Task: estimate the DFT (r2SCAN) result for AlMo$_{2}$C [R$\bar{3}$m].
Answer: wavenumber of the lowest-lying optical phonon at the Brillouin zone centre (negative if imaginary) 141.3 cm^-1

Task: estimate the DFT-PBEsol result for Fe$_{4}$YMg [F$\bar{4}$3m].
Answer: wavenumber of the lowest-lying optical phonon at the Brillouin zone centre (negative if imaginary) 165.9 cm^-1

Task: estimate the hybrid DFT (HSE06) result for PbSrF$_{6}$ [R$\bar{3}$m] (on the lattice of SrGeF6).
Answer: wavenumber of the lowest-lying optical phonon at the Brillouin zone centre (negative if imaginary) -134.5 cm^-1

Task: estimate the PET-MAD-S 1.6+D3(BJ) (machine-learned potential) result for KRbCsP [F$\bar{4}$3m].
Answer: wavenumber of the lowest-lying optical phonon at the Brillouin zone centre (negative if imaginary) 74.76 cm^-1